Computed values

With DFT-r2SCAN, we obtain for MoNi14Rh (Amm2, orthorhombic) a V_zz(Mo) of -2.65 ×10²¹ V/m², an asymmetry parameter of the electric field gradient at Mo of 0.55, a Mo quadrupolar coupling magnitude of 1.41 MHz, a highest NQR transition frequency for Mo of 0.402 MHz, a V_zz(Rh) of 9.67 ×10²¹ V/m² and an asymmetry parameter of the electric field gradient at Rh of 0.07.
With DFT-r2SCAN, we obtain for WCo3Ni4 (I4/mmm, tetragonal) an abs. cross section per particle volume (small sphere in water, 400–700 nm) of 8.4 μm²/μm³ and an abs. cross section per particle volume (small sphere in water, 700–1350 nm) of 2.4 μm²/μm³.